Simulation summary

HfO4Zr [P2_1/c] was studied in PET-MAD-S 1.6 (machine-learned potential), where its energy relative to the Pc structure equals 34.01 meV/atom.